Formula; Symmetry; experimental value; Theory; Result
Hg6S3Se2Te; P3m1, trigonal; -; PBE; "density 7.344 g/cm³; mean NN distance 2.650 Å; lattice parameter along the a axis 4.381 Å; average of the 4 shortest interatomic distances from the Hg site 2.690 Å"
PtAg3Sn4; P2/m; -; PBEsol; "density 9.491 g/cm³; mean NN distance 2.753 Å; lattice parameter along the a axis 5.557 Å; length of lattice vector b 4.253 Å; c-axis lattice parameter 7.356 Å; lattice parameter β (conventional cell) 90.07 degrees"
KCl; P63/mmc, hexagonal; KCl (Fm-3m): density = 1.99 g/cm³ (300 K); PBE; "density 1.554 g/cm³; mean NN distance 3.115 Å; lattice parameter along the a axis 5.395 Å; c-axis lattice parameter 6.321 Å; shortest K–X distance (X any atom) 3.115 Å"
Ni2TiAl; Fm-3m; density = 6.38 g/cm³ (DO3), a = 5.872 Å (Cu2MnAl type); PBEsol; "density 6.455 g/cm³; mean NN distance 2.523 Å; lattice parameter along the a axis 5.826 Å; average of the 8 shortest interatomic distances from the Ti site 2.523 Å"